DFT results

## monoclinic Ni1 Pt5 (space group Pm)
MACE-MPA-0 (machine-learned potential) results
incompressibility: 225 GPa

## CsKAl2Te4 (space group C2)
DFT (PBEsol) results
ΔE_f: -0.76 eV per atom